Calculated properties

Nb(CH3O)3 adsorbate on NbSi2(10-12), Si-terminated / rev-vdW-DF2 / shortest bond from adsorbate Nb to surface Si 2.59 Å / shortest bond from adsorbate Nb to surface Nb 3.00 Å / shortest bond from adsorbate O to surface Nb 2.17 Å / shortest bond from adsorbate O to surface Si 1.76 Å / longest Nb-O bond length within the adsorbate 2.35 Å / longest C-O bond length within the adsorbate 1.44 Å